Task: estimate the r²SCAN result for orthorhombic dicalcium stannide.
Answer: mean Bader basin volume (Ca) 17.1 Å³ and mean Bader basin volume (Sn) 61.6 Å³

Q: What does r²SCAN give for cubic Rh2TiAl (Fm-3m)?
A: The mean Bader basin volume (Rh) is 20.4 Å³, the mean Bader basin volume (Ti) is 8.9 Å³ and the mean Bader basin volume (Al) is 6.3 Å³.

Task: estimate the r²SCAN result for monoclinic K2Tl2OsO6 (C2/m).
Answer: mean Bader basin volume (K) 19.0 Å³, mean Bader basin volume (Tl) 29.0 Å³, mean Bader basin volume (Os) 9.1 Å³ and mean Bader basin volume (O) 15.1 Å³

Task: estimate the r²SCAN result for tetragonal ordered Hf0.5Ti0.5N (P4/mmm).
Answer: mean Bader basin volume (Hf) 10.4 Å³, mean Bader basin volume (Ti) 8.5 Å³ and mean Bader basin volume (N) 11.9 Å³

Task: estimate the r2SCAN+rVV10 result for monoclinic Rb3K2InI6 (C2/m).
Answer: mean Bader basin volume (Rb) 30.4 Å³, mean Bader basin volume (K) 23.1 Å³, mean Bader basin volume (In) 33.9 Å³ and mean Bader basin volume (I) 61.7 Å³

Task: estimate the r²SCAN result for HfCoGe (Pnma).
Answer: mean Bader basin volume (Hf) 13.7 Å³, mean Bader basin volume (Co) 13.7 Å³ and mean Bader basin volume (Ge) 17.9 Å³

Task: estimate the r²SCAN result for rhombohedral VMoMnFeAl (R3m).
Answer: mean Bader basin volume (V) 11.4 Å³, mean Bader basin volume (Mo) 18.4 Å³, mean Bader basin volume (Mn) 14.0 Å³, mean Bader basin volume (Fe) 14.6 Å³ and mean Bader basin volume (Al) 10.2 Å³

Q: What does r²SCAN give for monoclinic Ca2In3Sn4 (C2/m)?
A: The mean Bader basin volume (Ca) is 14.9 Å³, the mean Bader basin volume (In) is 28.7 Å³ and the mean Bader basin volume (Sn) is 31.8 Å³.

Q: What does r²SCAN give for hexagonal Sc3Ni2IrAl3 (P-62m)?
A: The mean Bader basin volume (Sc) is 11.2 Å³, the mean Bader basin volume (Ni) is 25.1 Å³, the mean Bader basin volume (Ir) is 34.6 Å³ and the mean Bader basin volume (Al) is 9.8 Å³.

Task: estimate the r2SCAN+rVV10 result for Cs2NaGaCl6 (P-3m1).
Answer: mean Bader basin volume (Cs) 37.9 Å³, mean Bader basin volume (Na) 8.3 Å³, mean Bader basin volume (Ga) 9.1 Å³ and mean Bader basin volume (Cl) 31.4 Å³

Task: estimate the r2SCAN+U result for tetragonal Sr4CuRu3O12 (I4/mmm).
Answer: mean Bader basin volume (Sr) 15.8 Å³, mean Bader basin volume (Cu) 8.0 Å³, mean Bader basin volume (Ru) 9.7 Å³ and mean Bader basin volume (O) 12.0 Å³

Q: What does r2SCAN+U give for Fe2OF3 (C2)?
A: The mean Bader basin volume (Fe) is 8.6 Å³, the mean Bader basin volume (O) is 13.8 Å³ and the mean Bader basin volume (F) is 12.8 Å³.

Q: What does r2SCAN+U give for monoclinic ZnCoF5 (P21/c)?
A: The mean Bader basin volume (Zn) is 9.2 Å³, the mean Bader basin volume (Co) is 7.2 Å³ and the mean Bader basin volume (F) is 13.3 Å³.

Q: What does r2SCAN+rVV10 give for monoclinic CH2HgN5 (P21/c)?
A: The mean Bader basin volume (Hg) is 26.9 Å³, the mean Bader basin volume (C) is 4.7 Å³, the mean Bader basin volume (N) is 13.1 Å³ and the mean Bader basin volume (H) is 3.3 Å³.

Q: What does r²SCAN give for monoclinic K3HS2O8 (C2/c)?
A: The mean Bader basin volume (K) is 19.0 Å³, the mean Bader basin volume (H) is 1.1 Å³, the mean Bader basin volume (S) is 3.5 Å³ and the mean Bader basin volume (O) is 16.4 Å³.

Q: What does r²SCAN give for monoclinic Y2Si4CN6 (P21/c)?
A: The mean Bader basin volume (Y) is 13.4 Å³, the mean Bader basin volume (Si) is 3.5 Å³, the mean Bader basin volume (C) is 17.2 Å³ and the mean Bader basin volume (N) is 15.7 Å³.